According to r²SCAN+rVV10, a tantalum-on-zirconium substitution in MoZrS2Te2 (Cm) (with 25% tantalum) has an electronic DOS in a window of about ±0.4 eV centered on the Fermi energy of 0.574 states/eV per atom.

At the DFT-r2SCAN level, tantalum(IV) carbide (P63/mmc) shows an electronic DOS in a window of about ±0.4 eV centered on the Fermi energy of 0.354 states/eV per atom.

At the OFR2 level, a tantalum-on-molybdenum substitution in intermetallic V6WMo (Amm2) (site fraction 1/4) shows an electronic DOS in a window of about ±0.4 eV centered on the Fermi energy of 1.333 states/eV per atom.

According to vdW-DF2, Zr2PtNiGe4 (zirconium platinum nickel germanide) (Pm) has an electronic DOS in a window of about ±0.4 eV centered on the Fermi energy of 0.472 states/eV per atom.

According to HSEsol, P substituting for N in Y2InN (R-3m) (1 in 7) has an electronic DOS in a window of about ±0.4 eV centered on the Fermi energy of 0.412 states/eV per atom.

At the DFT-r2SCAN level, a calcium-on-magnesium substitution in intermetallic Mg2In9Bi (P4/mmm) (site fraction 1/4) shows an electronic DOS in a window of about ±0.4 eV centered on the Fermi energy of 0.422 states/eV per atom.

At the vdW-DF-C09 level, a neutral zirconium-site vacancy in zirconium sulfocarbide MAX phase (supercell of 32 atoms) (remark: doubtful: the average over energy may be far from the value at the Fermi level itself, and can even change the other way) shows an electronic DOS in a window of about ±0.4 eV centered on the Fermi energy of 0.266 states/eV per atom.

At the LDA+SOC level, a chlorine-on-sulfur substitution (next to 3 Sn) in Sn3WS4Se4 (R3m) (site fraction 1/8) (remark: doubtful: the average over energy may be far from the value at the Fermi level itself, and can even change the other way) shows an electronic DOS in a window of about ±0.4 eV centered on the Fermi energy of 0.369 states/eV per atom.